Computed values

Task: estimate the DFT-PBEsol result for Bi₃Sb₂Se (P3̄m1).
Answer: second-order elastic constant C33 61.67 GPa, second-order elastic constant C44 39.22 GPa, νH 0.370, isotropic aggregate VP 3.052 km s⁻¹, vt (polycrystal) 1.386 km s⁻¹ and Debye temperature from elastic constants 149.9 K

Task: estimate the DFT-PBEsol result for Y₂ScInO (P4/mmm).
Answer: second-order elastic constant C33 168.3 GPa, second-order elastic constant C44 63.69 GPa, νH 0.252, isotropic aggregate VP 5.324 km s⁻¹, vt (polycrystal) 3.065 km s⁻¹ and Debye temperature from elastic constants 374.8 K

Q: What does AM05 give for SrCaNI (P3̄m1)?
A: The second-order elastic constant C33 is 90.95 GPa, the second-order elastic constant C44 is 26.59 GPa, the νH is 0.240, the isotropic aggregate VP is 4.402 km s⁻¹, the vt (polycrystal) is 2.575 km s⁻¹ and the Debye temperature from elastic constants is 293.0 K.

Task: estimate the DFT-PBEsol result for ScTiRh (P4/nmm).
Answer: second-order elastic constant C33 156.7 GPa, second-order elastic constant C44 44.13 GPa, Drude ħω_p (rms average over x, y and z) 2.628 eV, bare in-plane plasma frequency ωp,ab 2.786 eV, c-axis Drude plasma frequency 2.279 eV and mean ρ0 × λ over crystal directions 15.41 10⁻¹⁶ Ω m²

Q: What does DFT-PBEsol give for Sc₂HfO (P6₃/mmc)?
A: The second-order elastic constant C33 is 224.3 GPa, the second-order elastic constant C44 is 54.89 GPa, the νH is 0.249, the isotropic aggregate VP is 5.350 km s⁻¹, the vt (polycrystal) is 3.095 km s⁻¹ and the Debye temperature from elastic constants is 401.2 K.

Q: What does PBEsol+D3(BJ)-ATM give for ScInS2 (P63/mmc)?
A: The second-order elastic constant C33 is 129.8 GPa, the second-order elastic constant C44 is 37.26 GPa, the νH is 0.234, the isotropic aggregate VP is 4.911 km s⁻¹, the vt (polycrystal) is 2.894 km s⁻¹ and the Debye temperature from elastic constants is 348.4 K.

Task: estimate the DFT-PBEsol result for Ti2NiB2 (P4/mbm).
Answer: second-order elastic constant C33 352.1 GPa, second-order elastic constant C44 216.4 GPa, νH 0.218, isotropic aggregate VP 8.790 km s⁻¹, vt (polycrystal) 5.277 km s⁻¹ and Debye temperature from elastic constants 802.1 K

Q: What does DFT-PBEsol give for Zr₄PdAg (P4/mmm)?
A: The second-order elastic constant C33 is 143.7 GPa, the second-order elastic constant C44 is 71.37 GPa, the Drude ħω_p (rms average over x, y and z) is 3.875 eV, the bare in-plane plasma frequency ωp,ab is 4.089 eV, the c-axis Drude plasma frequency is 3.407 eV and the mean ρ0 × λ over crystal directions is 17.69 10⁻¹⁶ Ω m².

Q: What does DFT-PBEsol give for In₃AlAsSb₃ (P3m1)?
A: The second-order elastic constant C33 is 95.79 GPa, the second-order elastic constant C44 is 18.83 GPa, the νH is 0.295, the Vickers hardness HV from an empirical formula is 3.428 GPa, the isotropic aggregate VP is 3.824 km s⁻¹ and the vt (polycrystal) is 2.063 km s⁻¹.

Task: estimate the DFT-PBEsol result for ZrTi₄C₅ (I4/m).
Answer: second-order elastic constant C33 523.3 GPa, second-order elastic constant C44 163.2 GPa, νH 0.218, isotropic aggregate VP 9.550 km s⁻¹, vt (polycrystal) 5.735 km s⁻¹ and Debye temperature from elastic constants 862.4 K

Q: What does DFT-PBEsol give for HfNi₂B₂ (I4/mmm)?
A: The second-order elastic constant C33 is 463.2 GPa, the second-order elastic constant C44 is 181.8 GPa, the Drude ħω_p (rms average over x, y and z) is 4.911 eV, the bare in-plane plasma frequency ωp,ab is 3.901 eV, the c-axis Drude plasma frequency is 6.474 eV and the mean ρ0 × λ over crystal directions is 10.11 10⁻¹⁶ Ω m².

Q: What does DFT-PBEsol give for HfTiN₂ (I4₁/amd)?
A: The second-order elastic constant C33 is 598.8 GPa, the second-order elastic constant C44 is 142.2 GPa, the νH is 0.239, the isotropic aggregate VP is 7.194 km s⁻¹, the vt (polycrystal) is 4.215 km s⁻¹ and the Debye temperature from elastic constants is 636.3 K.

Q: What does DFT-HSE06 give for InAl₄N₃As₂ (I4̄m2)?
A: The second-order elastic constant C33 is 155.9 GPa, the second-order elastic constant C44 is 54.20 GPa, the νH is 0.304, the Vickers hardness HV from an empirical formula is 8.777 GPa, the isotropic aggregate VP is 6.717 km s⁻¹ and the vt (polycrystal) is 3.566 km s⁻¹.

Q: What does DFT-r2SCAN give for LuCoSi (P4/nmm)?
A: The second-order elastic constant C33 is 136.3 GPa, the second-order elastic constant C44 is 76.49 GPa, the νH is 0.229, the isotropic aggregate VP is 4.876 km s⁻¹, the vt (polycrystal) is 2.892 km s⁻¹ and the Debye temperature from elastic constants is 376.9 K.

Task: estimate the DFT-r2SCAN result for CaAg₂Zn₂ (I4/mmm).
Answer: second-order elastic constant C33 95.33 GPa, second-order elastic constant C44 24.89 GPa, νH 0.366, isotropic aggregate VP 3.744 km s⁻¹, vt (polycrystal) 1.719 km s⁻¹ and Debye temperature from elastic constants 212.4 K

Q: What does DFT-PBEsol give for TaNi₂Si₂ (I4/mmm)?
A: The second-order elastic constant C33 is 336.1 GPa, the second-order elastic constant C44 is 90.55 GPa, the Drude ħω_p (rms average over x, y and z) is 4.014 eV, the bare in-plane plasma frequency ωp,ab is 3.681 eV, the c-axis Drude plasma frequency is 4.607 eV and the mean ρ0 × λ over crystal directions is 13.21 10⁻¹⁶ Ω m².

Q: What does DFT-PBEsol give for Mg2CuInS4 (I-42m)?
A: The second-order elastic constant C33 is 82.55 GPa, the second-order elastic constant C44 is 30.19 GPa, the νH is 0.354, the isotropic aggregate VP is 5.254 km s⁻¹, the vt (polycrystal) is 2.496 km s⁻¹ and the Debye temperature from elastic constants is 300.1 K.

Task: estimate the DFT-PBEsol result for Sc₆InAgZn₄ (I4/mmm).
Answer: second-order elastic constant C33 110.5 GPa, second-order elastic constant C44 67.24 GPa, νH 0.291, isotropic aggregate VP 4.975 km s⁻¹, vt (polycrystal) 2.699 km s⁻¹ and Debye temperature from elastic constants 337.0 K

Task: estimate the DFT-PBEsol result for CaPd2PSi (I4mm).
Answer: second-order elastic constant C33 206.8 GPa, second-order elastic constant C44 59.63 GPa, Drude ħω_p (rms average over x, y and z) 4.319 eV, bare in-plane plasma frequency ωp,ab 3.809 eV, c-axis Drude plasma frequency 5.191 eV and mean ρ0 × λ over crystal directions 14.52 10⁻¹⁶ Ω m²

Task: estimate the DFT-HSE06 result for Hf3C2N (P-3m1).
Answer: second-order elastic constant C33 520.8 GPa, second-order elastic constant C44 205.9 GPa, νH 0.187, isotropic aggregate VP 6.388 km s⁻¹, vt (polycrystal) 3.963 km s⁻¹ and Debye temperature from elastic constants 564.9 K

Q: What does DFT-HSE06 give for Co4Al3Sn (P4/mmm)?
A: The second-order elastic constant C33 is 328.0 GPa, the second-order elastic constant C44 is 48.82 GPa, the νH is 0.306, the isotropic aggregate VP is 6.383 km s⁻¹, the vt (polycrystal) is 3.374 km s⁻¹ and the Debye temperature from elastic constants is 490.7 K.

Q: What does DFT-PBEsol give for Sc₂InS (R3m)?
A: The second-order elastic constant C33 is 148.5 GPa, the second-order elastic constant C44 is 53.96 GPa, the Drude ħω_p (rms average over x, y and z) is 3.538 eV, the bare in-plane plasma frequency ωp,ab is 3.987 eV, the c-axis Drude plasma frequency is 2.401 eV and the mean ρ0 × λ over crystal directions is 18.96 10⁻¹⁶ Ω m².

Task: estimate the DFT-PBEsol result for CaCu₂Al₃ (P6/mmm).
Answer: second-order elastic constant C33 200.8 GPa, second-order elastic constant C44 70.08 GPa, Drude ħω_p (rms average over x, y and z) 5.454 eV, bare in-plane plasma frequency ωp,ab 5.432 eV, c-axis Drude plasma frequency 5.496 eV and mean ρ0 × λ over crystal directions 14.45 10⁻¹⁶ Ω m²

Q: What does DFT-PBEsol give for RbSrBiBr₆ (P312)?
A: The second-order elastic constant C33 is 7.72 GPa, the second-order elastic constant C44 is 4.43 GPa, the νH is 0.338, the isotropic aggregate VP is 1.910 km s⁻¹, the vt (polycrystal) is 0.946 km s⁻¹ and the Debye temperature from elastic constants is 91.85 K.